Computed values

r²SCAN run on zinc-blende indium phosphide, indium self-interstitial (In_i), lowest-energy configuration for each charge state finished: isotropic principal value of the elastic dipole (positive if it expands the crystal) (charge +3, Fermi level at the valence band top) = 14.6 eV
r²SCAN run on Ga-Zn-O in the amorphous phase (Ga:Zn at. ratio 5:1), Ga atom (bonded to 5 O; 3.23 Å from the defect) at interstitial H (charge -1; as H on metal; nearest metals Ga at 1.7 Å, Zn at 1.7 Å, Ga at 3.0 Å, Ga at 3.1 Å and Ga at 3.2 Å) (remark: not checked against measurements; a learned potential made the glass; usually not the lowest form at this charge; includes a lasting rearrangement of the glass; without the cell's charged background, about 0.2 eV higher per unit of positive charge; with the core hole its sign may differ) finished: initial-state Ga 1s binding-energy shift (relative to its element's mean in the defect-free film) = -0.12 eV, initial-state Ga 1s binding-energy shift (relative to the same atom without the defect) = 0.20 eV
GGA-PBEsol run on otherwise H-covered Si(001)-2×1, band of the antisymmetric deformation of CH3 bonded to Si (2 modes per cell) at the reacting site after the step SiH3CH3(g) → SiH3* + CH3* (at the two atoms of one dimer (bare Si and bare Ge)), 2.4 nm² cell (remark: not checked against measurements; the product may have lower forms) finished: infrared intensity (per cell, field normal to the surface) = 1.0 km/mol
r²SCAN+rVV10 run on Al on Sn's site in free-standing monolayer SnSe (puckered) (remark: such values missed their lab check) finished: transition level above valence band (+1/0) = 0.84 eV, transition level below conduction band (+1/0) = 0.54 eV, transition level relative to the vacuum level (+1/0) = -3.81 eV
r²SCAN run on In-Zn-O in the amorphous phase (In:Zn at. ratio 5:1), O atom (bonded to 3 In and 1 Zn; 2.96 Å from the defect) at an O vacancy (charge +2; the missing O was bonded to 3 In and 1 Zn; nearest metals Zn at 1.3 Å, In at 2.3 Å, In at 2.4 Å, In at 2.9 Å and Zn at 3.2 Å) (remark: such values missed their lab check; a learned potential made the glass; includes a lasting rearrangement of the glass) finished: quadrupole coupling C_Q of ¹⁷O = 4.61 MHz, field-gradient asymmetry η = 0.86
RPBE run on one Hf adatom at the triangular-microfaceted B step of the Ti(0001) surface (remark: the same calculation in r2SCAN+rVV10 missed its lab check on barriers; the adatom is metastable, as it's lower once it enters or rearranges the surface) finished: hopping barrier on the upper terrace = 0.019 eV, hopping barrier along the step's foot = 0.239 eV, barrier for descending the step by a hop, from its upper edge = 1.590 eV, Ehrlich-Schwoebel barrier by a hop (descent saddle less terrace saddle) = 1.450 eV, barrier for descending the step by exchange, from its upper edge = 0.409 eV, Ehrlich-Schwoebel barrier by exchange (descent saddle less terrace saddle) = 0.269 eV
PBEsol with a finer k-mesh on r²SCAN+rVV10 geometries run on a shorted capacitor of polar (Pca21) Hf0.5Zr0.5O2 (001) between Ir(111) electrodes, 8 cation planes thick, ordered alloy, fcc Ir strained to fit the film, abrupt single-domain model, polarization counted from cubic fluorite (remark: the same calculation in r2SCAN+rVV10 missed its lab check; the electrode is strained by up to 6.7%; includes any change in the interface's bonding) finished: change in the electron barrier on polarization switching (pointing away from the electrode minus toward it) = -0.44 eV
GGA-PBEsol run on hydroxylated α-quartz SiO2(0001) with 9.7 geminal Si–OH per nm², band of the rock of CH3 bonded to Si (the highest in wavenumber of 3 such; 3 modes per cell) at the reacting site after the step O-H* + SiMe3(NMe2) → O-SiMe3* + HNMe2, 1.4 nm² per periodic cell (remark: not checked against measurements; the product may have lower forms; rough, from few k-points) finished: infrared intensity (per cell, summed over both in-plane directions) = 480 km/mol
r²SCAN on r²SCAN+rVV10 geometries run on clean In0.5Ga0.5As(110), F atom (in F3S, which has no bond to the surface; bonded to S; F-S 1.57 Å; one of 2 alike) of reacted SF6 (split into F3S (with no bond to the surface), F (on In), F (on As) and F (on Ga)), at a coverage of 0.69/nm² (remark: the alloy is an ordered stand-in; other products may be lower; less sure, as electrons probably drifted into a level that the hole pulls down; a charge-transfer final state, so the main line may lie higher) finished: Bader charge of F (with the core hole, counting its charge) = 0.04 e, adsorbate's gain of Bader electrons with the core hole (which overstates the charge transfer) = 0.41
r²SCAN run on zinc-blende gallium arsenide (F-43m), arsenic–vacancy complex (As_Ga–V_Ga), total magnetization (μB): 1 for q = 0, 0 for q = -1 (remark: depends on the cell's size; this method missed its lab check) finished: transition level above valence band (0/-1) = 0.20 eV, transition level below conduction band (0/-1) = 0.76 eV
HSE06 ΔSCF on r²SCAN geometries run on amorphous Ga-Zn oxide (Ga:Zn = 1:1), Zn atom (neighbours O at 1.95, 2.09, 2.14 and 2.46 Å; H at 1.67 Å; nearest metal Zn at 2.88 Å; 1.67 Å from the defect) at an O vacancy holding one H (charge +1; as H on metal; the missing O was bonded to 1 Ga and 2 Zn; nearest metals Zn at 1.7 Å, Zn at 2.0 Å, Ga at 2.9 Å, Ga at 3.0 Å and Ga at 3.4 Å) (remark: not checked against measurements; a learned potential made the glass; without the cell's charged background, about 0.2 eV higher per unit of positive charge) finished: core-level Zn 2p binding-energy shift (relative to its element's mean in the defect-free film) = 0.54 eV
HSE06 on r²SCAN geometries run on In-Zn-O in the amorphous phase (In:Zn at. ratio 1:2), In atom (bonded to 5 O; to 6 O without the defect; 2.61 Å from the defect) at an O vacancy (charge 0; the missing O was bonded to 2 In and 2 Zn; nearest metals In at 1.7 Å, Zn at 2.1 Å, Zn at 2.4 Å, In at 2.6 Å and Zn at 3.2 Å) (remark: such values missed their lab check, which had only other elements; a learned potential made the glass; it may ionize in a larger cell) finished: quadrupole coupling C_Q of ¹¹⁵In = 298 MHz